Simulation summary

orthorhombic As1 In2 P1(010) surface (Pmc2$_1$, orthorhombic), 7.3 Å thick layer / r²SCAN / calculated band gap 1.2 eV